crystal & system & method & Ti-O Wiberg bond order (bond to the leaving group) \\
\hline
first-formed intermediate in the aqueous reaction of H$_{3}$PO$_{4}$ with the TiO$_{2}$ model cluster Ti(OH)$_{2}$F-OTi(OH)$_{3}$ that cleaves the titanium–oxygen bond & 3 further explicit waters, etchant at 1 mol/L, a path on which the metal first binds the new group; at this point: with the bond whole and a new group other than water on the metal & ωB97M-V/SMD//B3LYP-D4 & 1.01 \\